wurtzite-derived ZnTiN2 by r2SCAN => square root of the per-axis mean-square displacement (MSD) of Zn at 298 K 0.080 Å, square root of the per-axis mean-square displacement (MSD) of Ti at 298 K 0.065 Å, square root of the per-axis mean-square displacement (MSD) of N at 298 K 0.075 Å
AuHf4N3 (space group P63/mmc), 197Au Mössbauer spectrum by r2SCAN => electric quadrupole splitting at the gold nucleus -5.53 mm/s, gold electric field gradient (Vzz) -52.1 ×10²¹ V/m², quadrupole asymmetry parameter for gold 0.00
SrIrZn3 (space group C2/m) by r2SCAN => magnitude of the Ir quadrupole coupling constant 124 MHz, highest zero-field quadrupole resonance frequency of the Ir nuclei 64.9 MHz
MnNiPdPt (space group Pmmm) by r²SCAN + SOC => magnetocrystalline anisotropy coefficient 0.22 MJ/m³, E_MAE 0.038 meV per magnetic atom